Simulation summary

Task: estimate the rev-vdW-DF2 result for MoBr4 on H/Mo(110) at an H precoverage of 10.7 atoms/nm² (supercell area of 1.12 nm²) (remark: it may split as it lands).
Answer: total net Bader charge summed over the adsorbate atoms -1.12 e, ΔΦ_ads 0.12 eV and largest harmonic frequency of the adsorbed species 260 1/cm